Computed values

free-standing HfO2 slab (parent phase: polar orthorhombic Pca21, orientation: (001), cation layers: 6), polar axis c, 1×2 cell, with 2 × (OH⁻ added on the positive face and H⁺ added on the negative face), doped with 2 Dy for Hf and 1 O vacancy per 52 Å² cell, dopants in the outermost cation layer at the polarization's negative face by PBEsol on r2SCAN+rVV10 geometries (remark: the same calculation in r2SCAN+rVV10 missed its lab check; the doped film is only metastable with the dopants in the middle) -> segregation energy from the film's middle (negative if favorable) -0.296 eV per Dy